First-principles data

- TS for the homogeneous vapor-phase exchange of ligands that converts SnCl4 and BH3 into SnHCl3 and BH2Cl, on the singlet surface: ωB97X-D3(BJ) imaginary frequency ν‡ (absolute value) 76 cm⁻¹, length of the additional Sn-B bond between the two reactants 2.54 Å, Sn-B MBO (additional reactant–reactant bond) 0.22, net charge of the first reactant fragment from Hirshfeld population analysis 0.15 e
- TS for the homogeneous vapor-phase exchange of ligands that converts MoO2F2 and AlH(CH3)2 into MoH(O)2F and Al(CH3)2F, elementary reaction 2 of 2 in the spin-singlet route: ωB97X-D3(BJ) imaginary frequency ν‡ (absolute value) 115 cm⁻¹, net charge of the first reactant fragment from Hirshfeld population analysis -0.21 e